DFT results

## uncovered (111) face of iridium, surface Ir atom (bonded to 9 Ir, and to S of the adsorbate; 0.1 Å above the adsorbate-free surface's top heavy atom) beside intact adsorbed BuSH, adsorbate coverage of 0.98 per nm²
r2SCAN ΔSCF on r2SCAN+rVV10 geometries results
remark: its lab check passed, but had no case like this
Ir 4f7/2 binding energy (referenced to the Fermi level, calibrated to one measured line): 60.69 eV
Ir 4f7/2 core-level shift with respect to the substrate line: -0.12 eV
Ir 4f7/2 initial-state shift vs. the substrate line: -0.29 eV
Ir 4f7/2 final-state shift vs. the substrate line: 0.17 eV